First-principles data

ErMoO₄Cl [C2/m, monoclinic] / r²SCAN shifted to the HSE06 gap / long-wavelength index of refraction 1.96 / ε_inf 3.85 / real refractive index (589 nm) 2.01 / Δn (long-wavelength limit) 0.121 / 589 nm birefringence 0.133 / V-number 28
Rb₃Sc₃PaS₈ [R3̄m, rhombohedral] / r²SCAN+rVV10 / n(S 3p) per atom summed over filled states 4.8 / occupied S 3p band centre relative to the VBM -3.72 eV
Cs₂Cu₂PdBr₆ [C2/m, monoclinic] / r²SCAN+rVV10 / average Bader charge of Cs 0.84 e / average Bader charge of Cu 0.53 e / average Bader charge of Pd 0.37 e / average Bader charge of Br -0.52 e
Fe₂NiIr₃ [Cmmm, orthorhombic] / r2SCAN / largest sphere-integrated spin magnetisation 3.26 Bohr magnetons
CsGdCdTe₃ [Cmcm, orthorhombic] / r²SCAN+rVV10 / electron effective mass along the c axis 23 mₑ / electron m* (∥ a) 40 mₑ
Sr₂Au₄In₅ [Immm, orthorhombic] / r2SCAN / n(Au 5d) per atom summed over filled states 9.7 / E_F-referenced center of mass of the occupied Au 5d partial DOS -4.69 eV / n(In 5s) per atom summed over filled states 1.3 / E_F-referenced center of mass of the occupied In 5s partial DOS -5.49 eV / n(In 5p) per atom summed over filled states 2.3 / E_F-referenced center of mass of the occupied In 5p partial DOS -3.02 eV
Ta₂Pd₃Pt₄ [C2/m, monoclinic] / r2SCAN / resistivity–mean free path product along the worst axis 25.6 ×10⁻¹⁶ Ω m²
LaMg₃Zn₂ [C2/m, monoclinic] / r2SCAN / average Bader charge of La 1.36 e / average Bader charge of Mg 1.15 e / average Bader charge of Zn -2.40 e
ZnSiSb2 [I-42d] / GW (G0W0@r²SCAN) / calculated band gap E_g 1.24 eV
Y₂Ru₅SnB₂ [P4/mbm, tetragonal] / r2SCAN / cell volume per atom 14.7 Å3/atom
Ta₄CoAl [P4/mcc, tetragonal] / r2SCAN / heat of formation -0.20 eV/atom
Y₆BiP₂Se₃ [C2/m, monoclinic] / r²SCAN+rVV10 / n(Y 4d) per atom summed over filled states 2.1 / n(Bi 6s) per atom summed over filled states 1.5 / E_F-referenced center of mass of the occupied Bi 6s partial DOS -11.48 eV / n(Bi 6p) per atom summed over filled states 3.8 / E_F-referenced center of mass of the occupied Bi 6p partial DOS -2.75 eV / n(P 3p) per atom summed over filled states 4.0
ordered Hf₀.₇₅Zr₀.₂₅Pt [Pm, monoclinic] / r2SCAN / ε_2 at 0.5 eV excluding the intraband (Drude) term 53 / ε_2 at 0.75 eV excluding the intraband (Drude) term 37 / ε_2 at 1 eV excluding the intraband (Drude) term 24 / ε_2 at 1.25 eV excluding the intraband (Drude) term 21 / ε_2 at 1.5 eV excluding the intraband (Drude) term 19 / ε_2 at 2 eV excluding the intraband (Drude) term 19
La₃YIn₁₂ [P4/mmm, tetragonal] / r2SCAN / ε_2 at 0.5 eV excluding the intraband (Drude) term 53 / ε_2 at 0.75 eV excluding the intraband (Drude) term 26 / ε_2 at 1 eV excluding the intraband (Drude) term 43 / ε_2 at 1.25 eV excluding the intraband (Drude) term 42 / ε_2 at 1.5 eV excluding the intraband (Drude) term 38 / ε_2 at 2 eV excluding the intraband (Drude) term 22
C₃₀H₃₀CoF₆N₆O₂ [P1̄, triclinic] / r²SCAN+rVV10 / calculated band gap E_g 1.50 eV
Zr₄PdC₂ [Cmcm, orthorhombic] / r2SCAN / ε_2 at 0.5 eV excluding the intraband (Drude) term 55 / ε_2 at 0.75 eV excluding the intraband (Drude) term 45 / ε_2 at 1 eV excluding the intraband (Drude) term 34 / ε_2 at 1.25 eV excluding the intraband (Drude) term 26 / ε_2 at 1.5 eV excluding the intraband (Drude) term 19 / ε_2 at 2 eV excluding the intraband (Drude) term 13